reaction Ir(Me-amd)(CO)2* → Ir(CH3NC(CH3)NCH2)(CO)2* + H* on Ir(111), Me-amd: N,N'-dimethylacetamidinate
functional: rev-vdW-DF2
remark: this method missed its lab check; the barrier may be too low, as DFT didn't follow the whole path
reaction barrier measured from the adsorbed reactant: 0.47 eV
E_TS − E(gas-phase reactant): -2.92 eV

elementary step CH3F* → CH3* + F* at the Al/Rh-terminated (110) surface of RhAl
functional: rev-vdW-DF2
remark: this method missed its lab check
reaction barrier measured from the adsorbed reactant: 0.80 eV
E_TS − E(gas-phase reactant): 0.54 eV